Calculated properties

| compound | symmetry | system | theory | remark | surface energy σ [J/m²] |
|---|---|---|---|---|---|
| scandium titanium nitride Sc3Ti4N8 | R-3m | (01-12)-oriented surface | r2SCAN | - | 1.3 |
| AgGaGeSiP4(110) slab | I-4 | - | r2SCAN | may be polar | 0.8 |